DFT results

Compound  Symmetry  Method  Remark  ΔHf [eV atom⁻¹]  experiment
Cd3Se2S  Imm2  LDA  -  -0.58  -
orthorhombic CGeSi4  Imm2, No. 44  PBEsol  -  0.25  -
hexagonal TiGe (titanium germanide)  P6_3/mmc, No. 194  PW91  doubtful: it includes the strain energy of another functional's geometry  -0.17  -
trigonal GaAlP2 (gallium aluminum phosphide)  P3m1, No. 156  r2SCAN  -  -0.63  -
rhombohedral Mo2S3Se  R3m, No. 160  optB88-vdW  doubtful: it includes the strain energy of another functional's geometry  -0.93  -
rhombohedral YAlO3 (yttrium aluminum oxide)  R-3c, No. 167  r2SCAN  -  -3.62  YAlO3 (perovskite, Pnma): formation enthalpy = -3.7589 eV/atom (298 K)
rhombohedral Rb2Li2AsBr  R3m, No. 160  LDA  -  -0.85  -
orthorhombic TbMnSi2 (terbium manganese silicide)  Pnma, No. 62  PBE  -  -0.53  -
GePbC2  P-6m2  r2SCAN  doubtful: it includes the strain energy of another functional's geometry  1.66  -
rhombohedral CdRuPBi  R3m, No. 160  PET-OMAD-S (machine-learned potential)  -  0.02  -
orthorhombic V2OTeI2  Pmm2, No. 25  r2SCAN+rVV10  -  -1.04  -
BaSr2Zr3O9  P-3m1  AM05  -  -3.45  -
orthorhombic AgPt2ScO4 (silver platinum scandium oxide)  Immm, No. 71  PBE  doubtful: it relaxed to a cell whose proportions differ from the given one's by over 8%  -0.99  -
trigonal Ti2MoN3 (titanium molybdenum nitride)  P-3m1, No. 164  PET-MAD-S 1.6 (machine-learned potential)  -  -1.41  -
BiSbS3  R3m  r2SCAN+rVV10  -  -0.38  -
trigonal TiWN2 (titanium tungsten nitride)  P3m1, No. 156  rSCAN  doubtful: it includes the strain energy of another functional's geometry  -0.92  -